{"formula": "LiYSnWO6", "sg": "P21", "xc": "HSE06", "computed band gap [eV]": 2.65}
{"formula": "CaMgBe2Te4", "sg": "I-4", "xc": "HSE06", "computed band gap [eV]": 2.56}
{"formula": "C3S2", "sg": "Cmce", "xc": "HSE06", "computed band gap [eV]": 2.43}
{"formula": "La2SmO3I3", "sg": "Cmme", "xc": "DD-r2SCANH", "remark": "4f levels left out", "computed band gap [eV]": 5.64}